First-principles data

hexagonal potassium hexafluoromanganate(IV) by r2SCAN+U (remark: without LO-TO splitting) -> highest Γ-point phonon frequency 681 cm^-1
MgCd3S4 [P-43m] by r2SCAN+rVV10 (remark: without LO-TO splitting) -> highest Γ-point phonon frequency 339 cm^-1
Cu2FeSn3S8 [R-3m] by r2SCAN+U (remark: without LO-TO splitting) -> highest Γ-point phonon frequency 357 cm^-1
TiMo(PO4)3 [R3c] by r2SCAN+U (remark: has imaginary modes; without LO-TO splitting) -> highest Γ-point phonon frequency 1277 cm^-1